crystal  case  functional  remark  d_SAM (top uncoated-surface atom to top adsorbate atom, excl. H) [Å]
clean Cu(111)  ordered monolayer of the carboxylic acid C7HF5O2 (R-COOH → RCOO* + ½ H2, R = pentafluorophenyl), 3.64 molecules/nm², 2 per cell  rev-vdW-DF2  this kind of calculation missed its lab check  7.9